DFT results

Calculations on a neutral Se vacancy defect (site 2 of 2) in WSeS (tungsten sulfoselenide) (space group P$\bar{3}$m1, #164) (36-site supercell, all Δμ = 0 relative to the elemental phases) with rev-vdW-DF2 (remark: doubtful: it includes the strain energy of another functional's geometry) yield a formation energy of 2.49 eV.
With DFT (PBE), we obtain for a neutral H interstitial in Ti2Ge2SeS (space group P4mm) (24-atom cell, from the pure elements) (remark: doubtful: it includes the strain energy of another functional's geometry) a formation energy of 1.46 eV.
With TPSS, we obtain for a neutral Ga antisite on the Al site (site 1 of 2) in Al2 Ga4 In1 Sb7 (space group Cm, #8) (42-site supercell, all Δμ = 0 relative to the elemental phases) (remark: doubtful: it includes the strain energy of another functional's geometry) a formation energy of 0.00 eV.
With PET-OMat-S (machine-learned potential), we obtain for a neutral Ta vacancy in TaNbCo4 (space group F-43m) (24-atom cell, from the pure elements) a formation energy of 2.38 eV.
With MACE-MPA-0+D3(BJ) (machine-learned potential), we obtain for a neutral O vacancy defect (site 4 of 5) in Ge1 O7 Si1 Y2 (space group Cm, #8) (33-site supercell, all Δμ = 0 relative to the elemental phases) a formation energy of 4.43 eV.
Calculations on a neutral Ta vacancy in TaNbP2 (space group Pc) (32-atom cell, from the pure elements) with r2SCAN+D3(BJ)-ATM (remark: doubtful: it includes the strain energy of another functional's geometry) yield a formation energy of 4.77 eV.
With SevenNet-0 (machine-learned potential), we obtain for a neutral Si antisite on the Ge site in ordered Sn$_{0.5}$Ge$_{0.25}$Si$_{0.25}$ (space group P$\bar{4}$m2, #115) (+0.5% biaxial (001) strain, 32-atom supercell, elemental reference states) a formation energy of 0.26 eV.
With r2SCAN meta-GGA, we obtain for a neutral Al vacancy defect in B3 aluminum arsenide (Al-rich case, periodic cell with 32 atoms) (remark: doubtful: it includes the strain energy of another functional's geometry) a formation energy of 4.73 eV.
With DFT (PBEsol), we obtain for a neutral Ge antisite on the Si site (next to 3 Si and 1 Sn) in Ge1 Si3 Sn2 (space group P3m1, #156) (24-site supercell, all Δμ = 0 relative to the elemental phases) a formation energy of -0.13 eV.
With PET-OMat-S (machine-learned potential), we obtain for a neutral S vacancy defect in a sheet of WS$_2$ (tungsten disulfide) (S-rich case, periodic cell with 36 atoms) a formation energy of 3.03 eV.
With PET-MAD-S 1.6 (machine-learned potential), we obtain for a neutral Ge vacancy defect (next to 4 Ge) in ordered Si$_{0.5}$Ge$_{0.5}$ (space group I$\bar{4}$m2, #119) (Si-rich case, periodic cell with 30 atoms) a formation energy of 2.85 eV.
Calculations on a neutral Cu interstitial in La1 Nb2 O8 Y1 (space group C2, #5) (24-site supercell, all Δμ = 0 relative to the elemental phases) with revPBE (remark: doubtful: it includes the strain energy of another functional's geometry) yield a formation energy of 4.08 eV.